Within vdW-DF2, orthorhombic Zr4SnC2As in Amm2 is found to have a DOS near EF (about ±0.4 eV) of 0.364 states/eV per atom.
Within DFT (LDA), Nb on the Sc site (NbSc) (13-fold site) in tetragonal Sc3CoAu2 in P4/mmm (1 of 12 replaced) is found to have a DOS near EF (about ±0.4 eV) of 0.900 states/eV per atom and a maximum site-projected spin moment of 0.001 Bohr magnetons.
Ag on the Ca site (AgCa) in rhombohedral Ca2Ir3O8 in R-3m (1 of 4 replaced) was studied in DFT-PBEsol, where its DOS near EF (about ±0.4 eV) equals 0.610 states/eV per atom.
Ag on the In site (AgIn) in tetragonal TiAuIn2 in P4/mmm (1 of 16 replaced) was studied in DFT (r2SCAN), where its DOS near EF (about ±0.4 eV) equals 0.561 states/eV per atom.
Within rev-vdW-DF2, a neutral Mo vacancy (site 1 of 2) in TaNbMo2S8 in Pmm2 (24-atom cell) is found to have a DOS near EF (about ±0.4 eV) of 0.712 states/eV per atom.
Ge on the Ga site (GeGa) in tetragonal NbPt9Ga2 in P4/mmm (1 of 4 replaced) was studied in hybrid DFT (HSE06), where its DOS near EF (about ±0.4 eV) equals 0.275 states/eV per atom.
Hf on the Mg site (HfMg) (11-fold site) in hexagonal Mg9Si5 in P63/m (1 of 18 replaced) was studied in DFT-PBEsol, where its DOS near EF (about ±0.4 eV) equals 0.260 states/eV per atom.
Pd on the Au site (PdAu) (5-fold site) in orthorhombic BaAu2GaAl in Cmme (1 of 12 replaced) was studied in optB88-vdW, where its DOS near EF (about ±0.4 eV) equals 0.559 states/eV per atom.
Within hybrid DFT (HSE06), S on the O site (SO) in rutile-type WO2 (25% S-doped) is found to have a DOS near EF (about ±0.4 eV) of 0.220 states/eV per atom.
Within DFT (LDA), monoclinic WAs2 in C2/m is found to have a DOS near EF (about ±0.4 eV) of 0.413 states/eV per atom.
A neutral missing Te atom (Va_Te) in tetragonal V3Te2 in I4/mmm (periodic cell with 25 atoms) was studied in DFT (r2SCAN), where its DOS near EF (about ±0.4 eV) equals 0.723 states/eV per atom.
Al on the Ge site (AlGe) (site 3 of 7) in monoclinic Ge7C in Pm (1 of 28 replaced) was studied in DFT (LDA), where its DOS near EF (about ±0.4 eV) equals 0.125 states/eV per atom.
tetragonal TiRhCu in I4mm was studied in DFT-PBEsol, where its DOS near EF (about ±0.4 eV) equals 0.582 states/eV per atom.
Li on the Co site (LiCo) in cubic Co2FeAl in Fm-3m (6.25% Li-doped) was studied in DFT (r2SCAN), where its DOS near EF (about ±0.4 eV) equals 0.363 states/eV per atom, its spin polarization P close to the Fermi level equals -4.49 %, its total spin magnetic moment of the cell equals 39.66 Bohr magnetons and its maximum site-projected spin moment equals 2.916 Bohr magnetons.
rhombohedral FeGa in R-3m was studied in SOGGA, where its DOS near EF (about ±0.4 eV) equals 0.747 states/eV per atom, its spin polarization P close to the Fermi level equals -31.34 % and its maximum site-projected spin moment equals 2.076 Bohr magnetons.
Ge on the Nb site (GeNb) in L12 NbRu3 (12.5% Ge-doped) was studied in r2SCAN+rVV10, where its DOS near EF (about ±0.4 eV) equals 1.039 states/eV per atom.